Calculations on Sc₂PtGe (Amm2, No. 38) with DFT (r2SCAN) yield a formation energy of -1.13 eV/atom.
With r2SCAN+rVV10, we obtain for CuGaSiSe4 (I-4) a density of 4.97 g/cm³, an energy above competing phases of 0 meV/atom and a cohesive energy of 3.78 eV/atom. As measured, CuGaSiSe4 (tetragonal) has a density of 4.74 g/cm³.
With DFT (PBEsol), we obtain for Hf₄NbC₅ (R-3m, No. 166) a net magnetic moment of 0.00 μB/atom.
Calculations on Rb₂Ti₄O₉ (C2/m, No. 12) with hybrid DFT (HSE06) yield a computed band gap of 4.79 eV.
With hybrid DFT (HSE06), we obtain for Dy₂MgSnO₆ (P2₁/c, No. 14) (remark: 4f levels left out) a computed band gap of 5.87 eV.
With DFT (r2SCAN), we obtain for ordered Ge₂.₇₅Si₀.₂₅N₄(101) (Pm, No. 6) (remark: may be polar) a surface energy of 1.74 J/m2.
With r2SCAN+rVV10, we obtain for KSbS₂ (C2/c, No. 15) a formation energy of -0.87 eV/atom.
With DFT (r2SCAN), we obtain for the (112) surface of CuMgInTe3 (I-42d) (remark: may be polar) a surface energy of 0.43 J/m2.